DFT results

At the PBEsol+D3 level, AlSCl (P21/m) shows a calculated smallest direct gap of 3.376 eV.